First-principles data

r2SCAN meta-GGA predicts that Zr3GeO8 (I-42m) has a bulk modulus of 219 GPa.
r2SCAN meta-GGA gives orthorhombic LaScO3 (Pnma) a bulk modulus of 167 GPa.
r2SCAN meta-GGA gives MgNi2Sn (Fm-3m) a bulk modulus of 129 GPa.
r2SCAN meta-GGA gives CuSc2Se4 (Fd-3m) a bulk modulus of 69 GPa.
r2SCAN meta-GGA gives chalcopyrite CuAlTe2 a bulk modulus of 56 GPa.
r2SCAN meta-GGA predicts that La6In2C (Fm-3m) has a bulk modulus of 41 GPa.
r2SCAN meta-GGA predicts that TiNb3C4 (Pm-3m) has a bulk modulus of 302 GPa.
r²SCAN+rVV10 gives Cs2GeO2Se (P21/m) a bulk modulus of 16 GPa.
r2SCAN meta-GGA predicts that LiGeSe2 (P-1) has a bulk modulus of 22 GPa.
r2SCAN meta-GGA predicts that PbRe2O6 (R-3m) has a bulk modulus of 120 GPa.
r2SCAN meta-GGA gives Sc8CN3 (R-3m) a bulk modulus of 102 GPa.
r2SCAN meta-GGA gives MoPt2-type VNi2 a bulk modulus of 235 GPa.
r2SCAN meta-GGA predicts that full-Heusler Fe2TiSi has a bulk modulus of 251 GPa.
r2SCAN meta-GGA gives Mo9Ni7P6 (P-1) a bulk modulus of 260 GPa.
r2SCAN meta-GGA gives TlLaF4 (P4/mmm) a bulk modulus of 61 GPa.
r2SCAN meta-GGA gives Y2Ni3Si5 (Ibam) a bulk modulus of 143 GPa.